DFT results

Formula  Symmetry  Theory  Atomic volume [Å3/atom]
BaPtBi  P-6m2  r2SCAN+rVV10  30.7
Fe2RuI8  C2/m  r2SCAN+U+rVV10  35.9
Na6HgBr6Cl2  Fm-3m  r2SCAN+rVV10  25.9
K4La3YS8  R-3m  r2SCAN+rVV10  27.9
Cs2LiAgF6  P-3m1  r²SCAN  17.8
Ca3Zn2Al7  R-3m  r²SCAN  19.8
BiNiIrO6  P42nm  r2SCAN+U  11.7
Mo2CrRh9  P4/mmm  r²SCAN  13.9